[r2SCAN+rVV10] Sr2Au2SbP (P-6m2): volume-specific absorption cross-section σ_abs/V of a small sphere in H₂O (400–700 nm) = 12 μm²/μm³, volume-specific absorption cross-section σ_abs/V of a small sphere in H₂O (700–1350 nm) = 2.2 μm²/μm³
[r2SCAN+rVV10] C16H20N2O (C2): energy above hull (E_hull) = 127 meV atom⁻¹, cohesive energy E_c = 4.81 eV per atom, crystallographic density D_x = 1.22 g cm⁻³